Calculated properties

r²SCAN run on Mn1 Pd3 (I4/mmm) finished: magnetization M = 0.00 Bohr magnetons per atom
r²SCAN+U run on MgMnGe2O6 (R3) finished: ΔE_f = -2.21 eV per atom
Meep, on r²SCAN+U with the gap of HSE06 run on WO2 (P21/c) finished: extinction ratio of the wire grid at 365 nm = 9.8 dB, 365 nm transmittance as a wire-grid polarizer = 79 %
r²SCAN run on iridium trioxide (P6322) finished: cell volume per atom = 10.5 Å³/atom